Calculated properties

A C dopant on a Te site in α-germanium telluride was studied in HSE06 hybrid DFT, where its distance from the C atom to its nearest neighbour, Ge (charge -2) equals 2.06 Å and its displacement of the C atom from the lattice site (charge -2) equals 0.58 Å.